ZrN (space group #225), shear plane (110), shear direction [1-10], constant isotropic confining pressure 8 GPa, all other stresses relaxed, stress and strain zeroed after pressurization; PBEsol (remark: not checked against measurements; in r2SCAN an instability sets in before the peak); ideal shear strength (first peak of the true stress) 33.3 GPa; engineering shear strain at the peak stress 21 %
CoSi2 (space group #225), C1 fluorite lattice, fully relaxed shear along [1-10] on the (110) plane; r2SCAN (remark: this method missed its lab check; in r2SCAN an instability sets in before the peak); ideal shear strength (first peak of the true stress) 29.0 GPa; ratio of the ideal strength to the shear modulus 0.560
Ge (space group Fd-3m), ordered alloy with S on 1 of 16 Ge sites, neutral Ge15S cell of symmetry F-43m, in shear on (111) along [11-2], other stresses relaxed; RPBE (remark: not checked against measurements; earlier instabilities weren't tested); ideal shear strength (first peak of the true stress) 3.50 GPa; engineering shear strain at the peak stress 26.5 %; change in the ideal shear strength from the pure host's -29.2 %
Os (space group #194), under (0001)[1-100] shear, all other stress components relaxed; r2SCAN (remark: this method missed its lab check); ideal shear strength (first peak of the true stress) 24.9 GPa; ratio of the ideal strength to the shear modulus 0.090
InP (space group #216), ordered alloy with N on 1 of 8 P sites, F-43m In8P7N cell, zero net charge, (111)[11-2] shear deformation with all other strains free to relax; r2SCAN (remark: not checked against measurements; earlier instabilities weren't tested); ideal shear strength (first peak of the true stress) 4.27 GPa; engineering shear strain at the peak stress 31.5 %; change in the ideal shear strength from the pure host's -10.2 %
NaCl (space group #225), under (111)[11-2] shear, all other stress components relaxed; RPBE (remark: the same calculation in r2SCAN missed its lab check; in r2SCAN an instability sets in before the peak); ideal shear strength (first peak of the true stress) 2.96 GPa
Al3Pd2 (space group #164), D513, (11-20) plane sheared toward [0001], other stresses relaxed; PBEsol (remark: the same calculation in r2SCAN missed its lab check; the indices depend on the axes' setting, which may be turned 180° about c from the usual one); ideal shear strength (first peak of the true stress) 8.73 GPa
SiC (space group #186), wurtzite, (0001)[2-1-10] shear, all other stress components relaxed; r2SCAN (remark: this method missed its lab check); ideal shear strength (first peak of the true stress) 35.7 GPa; ratio of the ideal strength to the shear modulus 0.215
Cu (space group Fm-3m), in shear on (111) along [1-10], other stresses relaxed; r2SCAN (remark: this method missed its lab check); ideal shear strength (first peak of the true stress) 2.82 GPa; ratio of the ideal strength to the shear modulus 0.075
CdS (space group #186), wurtzite, (0001)[2-1-10] shear, all other stress components relaxed; PBEsol (remark: the same calculation in r2SCAN missed its lab check); ideal shear strength (first peak of the true stress) 2.76 GPa
VSi2 (space group #180), C40, [-12-10](0001) shear, all other σij = 0; PBEsol (remark: the same calculation in r2SCAN missed its lab check); ideal shear strength (first peak of the true stress) 22.9 GPa
IrAl3 (space group P63/mmc), Na3As-type structure, in shear on (11-20) along [1-100], other stresses relaxed; r2SCAN (remark: this method missed its lab check); ideal shear strength (first peak of the true stress) 8.68 GPa; ratio of the ideal strength to the shear modulus 0.226